- rhombohedral Bi₃Tm₂Tl₅Te₁₀ in R-3m: r²SCAN+rVV10 formation energy -0.68 eV/atom
- YMgCo2 in Pmma: r²SCAN formation energy -0.10 eV/atom
- antiperovskite InSc₃C in Pm-3m: r²SCAN+rVV10 formation energy -0.83 eV/atom
- orthorhombic Pt₂Lu₂La in Pnma: GGA-PBEsol formation energy -0.95 eV/atom